Computed values

[r²SCAN+rVV10 with HSE06 band edges] Fm-3m HfO2(110) on Pnma GeSe(100): valence band offset of HfO2 with respect to GeSe = -2.89 eV, conduction band offset of HfO2 with respect to GeSe = 1.21 eV
[r²SCAN+rVV10 with HSE06 band edges] hexagonal SrP(10-10) with a L12 Ni3Si(110) overlayer (remark: this method failed a lab check: a barrier's change between two metals on one substrate): Schottky barrier to the conduction band = 0.74 eV, Schottky barrier to the valence band = 0.39 eV
[r²SCAN+rVV10] zinc-blende AlSb(110)/antiperovskite Sr3BiN(110): ideal work of separation (W_sep) = 0.76 J/m2, minimum distance across the interface d_min = 2.08 Å, interfacial dipole = 2.62 eV
[HSE06 with r²SCAN's spin-orbit shift] 2D heterostructure ZrSe2/Mo0.5W0.5Te2 (remark: unreliable, as it has next to no gap): calculated bandgap of Mo0.5W0.5Te2 = 1.286 eV, calculated bandgap of ZrSe2 = 1.075 eV